DFT results

1. ZnCu2SiSe2S2 (No. 42), (113) face, terminated by Se over Si, from the bulk band edges: DFT-HSE06 EA 3.65 eV
2. BaLaCuS3 (Pnma), (101) surface, ending in Cu over S and S, from the bulk band edges: DFT-HSE06 EA 3.12 eV
3. BaPtO3 (P63mc), (21-30) surface, ending in O over O, Ba and O, from the bulk band edges: DFT-HSE06 EA 2.14 eV
4. K3AsS4 (Pnma), (001) surface, ending in half a plane of S over 2 K, KS, 2 S, As, As, 2 S, KS, 2 K and 2 S, from the bulk band edges: DFT-HSE06 EA 1.87 eV
5. ordered Ge0.75Si0.25 (No. 115), (001) face, terminated by Ge over Si, from the bulk band edges: DFT-HSE06 EA 3.96 eV
6. defect chalcopyrite zinc indium selenide, (001) face, terminated by a half-occupied layer of In over 2 Se, from the bulk band edges: r2SCAN+rVV10 EA 4.33 eV
7. Lu2TiO5 (Pnma), (210) surface, ending in 4 O over O, from the bulk band edges: DFT-r2SCAN EA 2.91 eV
8. tetragonal copper chromite (No. 141), (110) face, terminated by Cu over 2 O, from the bulk band edges: DFT-HSE06 EA 4.31 eV
9. AgInGa4Te8 (C2), (001) surface, ending in Te over AgGa, from the bulk band edges: r2SCAN+rVV10 EA 5.05 eV
10. FeS6F2 (No. 2), (012) face, terminated by S over F, from the bulk band edges: DFT-HSE06 EA 3.52 eV
11. ordered Mg0.5Zn0.5Te (No. 122), (101) face, terminated by a half-occupied layer of Te over Mg, from the bulk band edges: DFT-HSE06 EA 3.40 eV
12. ferrous sulfate (No. 62), (100) face, terminated by O over S and 3 O, from the bulk band edges: DFT-HSE06 EA 4.50 eV
13. CuMgSe2O8 (No. 14), (001) face, terminated by O over O, Se, O and O, from the bulk band edges: DFT-r2SCAN EA 7.86 eV
14. sodium tetraiodoindate (No. 14), (001) face, terminated by I over I and Na, from the bulk band edges: r2SCAN+rVV10 EA 3.79 eV
15. lanthanum tantalate (No. 15), (11-1) face, terminated by O over La, from the bulk band edges: DFT-r2SCAN EA 0.86 eV
16. chalcopyrite copper indium sulfide (No. 122), (110) face, terminated by S over CuIn, from the bulk band edges: DFT-HSE06 EA 4.60 eV; vs experiment: CuInS2 (chalcopyrite, I-42d): electron affinity = 4.04 eV